First-principles data

At the GGA-PBEsol level, tetragonal Pb2Ru (I4/mcm) (at 3 gigapascals) shows a DOS within ~0.2 eV of E_F of 0.849 states/eV per atom. According to r²SCAN, cubic ordered Sc0.75Al0.25N (Pm-3m) (remark: without LO-TO splitting) has a highest Γ-point phonon frequency of 579 cm⁻¹. At the HSE level, orthorhombic ordered CaMgSn0.5Ge0.5 (Imma) shows a theoretical band gap of 0.29 eV. At the r²SCAN level, hexagonal AlW2C (P63/mmc) (-1.5% biaxial strain parallel to (10-10)) shows a theoretical band gap of 0.00 eV. According to GW (G0W0 from PBEsol), hexagonal RbC (P-62m) has a theoretical smallest valence-to-conduction band gap at the same k-point of 5.476 eV. According to r²SCAN, cubic PtScLiSi (F-43m) has a hole conductivity effective mass (directional harmonic mean) of 0.331 mₑ. According to HSE, trigonal ordered Rb0.5Cs0.5ZnAs (P-3m1) has a bulk modulus K of 32 GPa. According to r²SCAN, tetragonal LiLa5S8 (I-4) has a crystal density of 4.791 g/cm3, a mean distance to the closest neighbouring atom of 2.882 Å, an a of 8.699 Å, a lattice parameter c of 8.776 Å and an average distance from the Li site to its 4 nearest neighbors of 2.869 Å.